Ba2TeO (space group P4/mmm) by r2SCANh (remark: doubtful: it includes the strain energy of another functional's geometry) -> ΔE_mix vs. Fm-3m BaO and Fm-3m BaTe 572.8 meV per atom